Calculated properties

With r2SCAN, we obtain for ordered Ta₀.₅Nb₁.₅CN (Pm) a unit cell dimension a of 5.199 angstrom, a b of 3.002 angstrom, a cell length c of 5.725 angstrom, a mass per unit volume of 9.510 g/cm3, a ⟨dNN⟩ of 2.225 angstrom and an angle between the a and c axes of the conventional cell of 90.09 deg.
Calculations on K₂BiAsSnS₆ (P3) (+2% (0001) biaxial strain) with r2SCAN yield a volume per atom of 28.0 Å³/atom.
With SCAN, we obtain for Hf₃SSe₅ (R3) (-0.5% (0001) biaxial strain) a calculated E_gap of 0.80 eV.
With PBEsol, we obtain for Si5CGe4 (Imm2) (+1% biaxial strain in the (001) plane) a frequency of the lowest Γ-point optical mode (negative values denote imaginary frequencies) of 63.47 1/cm.
Calculations on TaNbWC3 (P3m1) with PBEsol (remark: doubtful: the k-mesh, or the interpolation on it, may be too coarse) yield an electronic DOS in a window of about ±0.2 eV centered on the Fermi energy of 0.394 states/eV per atom.
With WC, we obtain for Cr₂Cl₅ (C2/c) a total magnetic moment per atom of 1.00 Bohr magnetons per atom.
With rSCAN, we obtain for CuSiSb₂ (P4/mmm) a volume per atom of 20.1 Å³/atom.
With PBEsol, we obtain for ZnAuScO₄ (R3m) a volume per atom of 12.6 Å³/atom.
With PBE, we obtain for Sr₂HfSnO₆ (I4/m) (lattice parameters set to Sr₂RuSnO₆ values) a calculated minimum direct band gap of 4.903 eV.
Calculations on MgCdZn2O4 (Pm) (-1% uniaxial strain along [001]) with PBE+D3 yield an average electron effective mass of 0.17 m_e.
With PW91, we obtain for GaP (R3̄m) an energy difference ΔE with respect to the wurtzite phase of 117.2 meV atom⁻¹.
Calculations on ordered RuGe₀.₂₅Si₀.₇₅ (R3) (+0.75% uniaxial deformation along [0001]) with GW (G₀W₀@PBE) (remark: doubtful: the step to a band edge, which was taken from another method's bands, may not hold here) yield a calculated minimum direct band gap of 0.369 eV.